Simulation summary

| Compound | Space group | Functional | Remark | Result |
|---|---|---|---|---|
| Pb1 S2 Se2 Si1 | C2 | DFT-PBEsol | doubtful: the gap is so narrow that the bands may be inverted | hole effective mass (harmonic mean over directions) 0.386 m_0 |
| ordered Mg0.5Hg0.5Te | P3m1 | WC | - | hole effective mass (harmonic mean over directions) 0.136 m_0; Voigt–Reuss–Hill shear modulus 12.11 GPa; aggregate Young's modulus Y (VRH) 33.16 GPa; elastic stiffness coefficient c11 61.31 GPa; elastic stiffness coefficient c12 37.30 GPa |
| As4 B1 Ga1 In2 | Pmm2 | HSEsol | - | hole effective mass (harmonic mean over directions) 0.105 m_0 |
| BeZnSn2Sb3P | P1 | DFT-r2SCAN | - | hole effective mass (harmonic mean over directions) 0.111 m_0 |
| MgAg2SnSe4 | I-42m | TPSS | doubtful: the gap is so narrow that the bands may be inverted | hole effective mass (harmonic mean over directions) 0.147 m_0 |
| Ag1 Cu1 Ge1 Hg1 S3 Te1 | P1 | DFT-HSE06 | doubtful | hole effective mass (harmonic mean over directions) 0.705 m_0 |
| ordered SrSe0.25S0.75 | Cmmm | DFT-PBEsol | - | hole effective mass (harmonic mean over directions) 0.468 m_0; Voigt–Reuss–Hill shear modulus 33.08 GPa; aggregate Young's modulus Y (VRH) 81.62 GPa; largest normal-mode wavenumber at the simulation cell's Brillouin-zone center 232.9 1/cm; Poisson's ratio (Hill) 0.234; polycrystalline longitudinal sound velocity 4.894 km/s |
| InGa5Al2P8 | R3m | DFT-PBEsol | - | hole effective mass (harmonic mean over directions) 0.342 m_0; Voigt–Reuss–Hill shear modulus 47.35 GPa; aggregate Young's modulus Y (VRH) 119.2 GPa; elastic stiffness coefficient c11 153.0 GPa; elastic stiffness coefficient c12 50.21 GPa |
| Ba1 Mg3 Te4 | P4/mmm | DFT-r2SCAN | - | hole effective mass (harmonic mean over directions) 0.304 m_0 |
| GaAl2As2P | Cm | DFT-r2SCAN | - | hole effective mass (harmonic mean over directions) 0.254 m_0 |
| ZnAg2SiS4 | Pmn21 | DFT-r2SCAN | - | hole effective mass (harmonic mean over directions) 1.033 m_0 |
| ordered CuIn0.5Al0.5O2 | P2/m | vdW-DF-C09 | - | hole effective mass (harmonic mean over directions) 1.178 m_0 |
| Be1 Li2 Si1 Te4 | I-4 | DFT-PBEsol | - | hole effective mass (harmonic mean over directions) 0.350 m_0; Voigt–Reuss–Hill shear modulus 13.81 GPa; aggregate Young's modulus Y (VRH) 36.36 GPa; elastic stiffness coefficient c11 48.78 GPa; elastic stiffness coefficient c12 20.58 GPa |
| In1 N4 Sc2 Y1 | P4mm | TASK | - | hole effective mass (harmonic mean over directions) 0.429 m_0 |
| Au2 H1 P1 S4 | P1 | DFT-PBEsol | doubtful | hole effective mass (harmonic mean over directions) 0.949 m_0 |
| ordered Ga0.25Al0.625In0.125N | Pm | BEEF-vdW | - | hole effective mass (harmonic mean over directions) 0.707 m_0; mixing energy relative to GaAl3N4 and GaIn3N4 in the Pmn21 structure 26.81 meV/atom |
| Al1 O3 Sn1 | P-31m | SCAN | - | hole effective mass (harmonic mean over directions) 0.522 m_0 |
| Ga2 O3 S3 Si2 | P1 | DFT-r2SCAN | - | hole effective mass (harmonic mean over directions) 1.528 m_0 |
| Cd1 O6 Se1 Zr1 | P312 | DFT-r2SCAN | doubtful | hole effective mass (harmonic mean over directions) 2.877 m_0 |
| S2 Sn1 Sr1 | Cm | DFT-PBEsol | doubtful: the gap is so narrow that the bands may be inverted | hole effective mass (harmonic mean over directions) 0.106 m_0 |
| Br2 Cs2 I4 In1 Sc1 | P-1 | AM05 | doubtful | hole effective mass (harmonic mean over directions) 0.654 m_0 |
| Be3CdZn3Te7 | R3m | DFT-r2SCAN | - | hole effective mass (harmonic mean over directions) 0.431 m_0 |
| Al1 Bi2 F1 O4 | C2/m | TASK | - | hole effective mass (harmonic mean over directions) 1.010 m_0 |
| F6 Pb1 Sr1 | R-3 | DFT-PBEsol | doubtful | hole effective mass (harmonic mean over directions) 7.339 m_0 |